TlHg2CsSe4 (I222) by DFT-r2SCAN => heat of formation -0.55 eV/atom
Ru2CeP2(100) surface (I4/mmm), film 8.0 angstroms in thickness by DFT-r2SCAN => surface energy per unit area 1.57 J/m²